First-principles data

Q: What does PBEsol give for wurtzite MgTe (ε_biax = +4.5% in the (10-10) plane)?
A: The elastic strain energy is 21.05 meV/atom and the average in-plane stress (tensile positive) is 2.256 GPa.

Q: What does PET-MAD-S 1.6 (machine-learned potential) give for Pb3Sn2Se2Te3 (I4mm, no. 107) (uniaxial [110] strain of -1.5%)?
A: The elastic strain energy is 2.523 meV/atom and the uniaxial normal stress (compression negative) is -1.693 GPa.

Task: estimate the PBEsol result for GeSi2N4 (Cc, no. 9) (uniaxial [001] strain of -3%).
Answer: elastic strain energy 13.33 meV/atom and uniaxial normal stress (compression negative) -13.97 GPa

Task: estimate the SevenNet-l3i5 (machine-learned potential) result for a sheet of Y2C2IBr (uniaxial strain εyy = +1.5%, y in-plane and ⊥ shortest lattice vector).
Answer: elastic strain energy 0.647 meV/atom and uniaxial membrane stress (negative in compression) 0.584 N/m

Q: What does PBE give for CuAlTi2O6 (R3, no. 146) (uniaxial [1-100] strain of -3%)?
A: The elastic strain energy is 6.547 meV/atom and the uniaxial normal stress (compression negative) is -6.961 GPa.

Q: What does PBEsol give for Sn2GeTe3 (P-3m1, no. 164) (ε_biax = +2% in the (0001) plane) (remark: doubtful)?
A: The elastic strain energy is 2.630 meV/atom.

Q: What does MACE-MPA-0 (machine-learned potential) give for paramelaconite (Cu4O3) (ε_biax = +3.6% in the (001) plane)?
A: The elastic strain energy is 10.65 meV/atom and the average in-plane stress (tensile positive) is 3.724 GPa.

Q: What does MACE-MPA-0 (machine-learned potential) give for ScCu2GaO4 (P-3m1) (+1.5% biaxial strain in the (0001) plane)?
A: The elastic strain energy is 3.781 meV/atom and the average in-plane stress (tensile positive) is 3.236 GPa.

Task: estimate the PBE result for Cd2SSe (P-4m2) (+1% uniaxial strain along [100]).
Answer: elastic strain energy 0.311 meV/atom and uniaxial normal stress (compression negative) 0.452 GPa

Task: estimate the LDA result for CaMgH4 (P21/m, no. 11) (-2.25% (010) biaxial strain, out-of-plane dimension fixed) (remark: doubtful: it relaxed to a cell whose proportions differ from the given one's by over 8%).
Answer: elastic strain energy 4.029 meV/atom and average in-plane stress (tensile positive) -3.003 GPa

Q: What does PET-MAD-S 1.6 (machine-learned potential) give for HfZrSiGeO8 (I-4m2) (+1.2% biaxial strain in the (001) plane)?
A: The elastic strain energy is 3.787 meV/atom and the average in-plane stress (tensile positive) is 4.384 GPa.

Task: estimate the PET-MAD-S 1.6 (machine-learned potential) result for AuCu3Sn4 (Pmma, no. 51) (ε_biax = -2% in the (001) plane).
Answer: elastic strain energy 5.466 meV/atom and average in-plane stress (tensile positive) -2.238 GPa

Task: estimate the PET-OMAD-S (machine-learned potential) result for hcp Ru (P63/mmc) (+1.5% biaxial strain in the (10-10) plane).
Answer: elastic strain energy 11.98 meV/atom and average in-plane stress (tensile positive) 9.439 GPa

Task: estimate the MACE-MPA-0+D3(BJ) (machine-learned potential) result for In5GaAs2P4 (P1) (-1% uniaxial strain along [010]).
Answer: elastic strain energy 0.605 meV/atom and uniaxial normal stress (compression negative) -0.754 GPa

Task: estimate the PET-OMAD-S+D3(BJ) (machine-learned potential) result for MgCd2ZnSe4 (Amm2, no. 38) (uniaxial [100] strain of -2.4%).
Answer: elastic strain energy 2.179 meV/atom and uniaxial normal stress (compression negative) -1.156 GPa

Q: What does PBE give for Ga2AlP2As (P3m1, no. 156) (uniaxial [1-100] strain of -2%)?
A: The elastic strain energy is 3.383 meV/atom and the uniaxial normal stress (compression negative) is -2.394 GPa.